First-principles data

- free-standing (100) slab of polar orthorhombic (Pca21) ZrO2 with 6 cation layers, polar axis [001], bare (1×2) slab, 2 Y on Zr sites and 1 oxygen vacancy per 51 Å², dopants in the 2nd cation layer: one-shot HSE06 on r2SCAN+rVV10 orbitals and geometries (remark: not checked against measurements; the doped film is only metastable) dopant formation energy with bixbyite Y2O3 as source and monoclinic ZrO2 as sink 0.508 eV per Y
- freestanding (101)-oriented tetragonal HfO2 (P42/nmc) thin film with a thickness of 6 cation layers, indexed on a 3.6 × 3.6 × 5.2 Å cell, bare, doped with 1 Y for Hf and 1 interstitial H per 45 Å² cell, dopants in the outermost cation layer: r2SCAN+rVV10 (remark: not checked against measurements; the doped film is only metastable) solution energy (taking up bixbyite Y2O3 and H2O and giving off monoclinic HfO2) -2.067 eV per Y, E_vac offset change vs. undoped film (dopant-side face − far face) -1.47 eV
- unsupported (01-12) slab of corundum-type α-Al2O3 (space group R-3c) containing 8 cation layers, indexed on a 4.8 × 4.8 × 13.0 Å cell, 2×2 cell, bare, doped with 1 Y for Al per 97 Å² cell, dopants in the middle layers: LDA on r2SCAN+rVV10 geometries (remark: not checked against measurements) solution energy (taking up bixbyite Y2O3 and giving off corundum) 2.169 eV per Y, unsigned change in vacuum-level step relative to the undoped film 0.19 eV
- a free-standing (100) film of 6 cation layers cut from polar orthorhombic (Pca21) Hf0.5Zr0.5O2, polar axis c, Hf and Zr in alternate planes, 1×2 cell, bare, doped with 2 Y for Hf and 1 O vacancy per 51 Å² cell, dopants in the second cation layer at the face with the lower vacuum level before doping: r2SCAN+rVV10 (remark: not checked against measurements; the doped film is only metastable) dopant formation energy with bixbyite Y2O3 as source and monoclinic HfO2 as sink 0.553 eV per Y, change with doping in E_vac(high) − E_vac(low), with high and low denoting the faces as ranked before doping 0.39 eV